formula & symmetry & system & functional & remark & ΔE$_{B}$(Sn 3d) relative to the perfect crystal [eV] \\
\hline
rutile tin dioxide & No. 136 & Zn substitutional on Sn, charge -2, atom: Sn with 6 O at 2.01 to 2.10 Å, 3.1 Å from the defect & HSE06 ΔSCF on r²SCAN geometries & such values missed their lab check, which had only other elements & -0.99 \\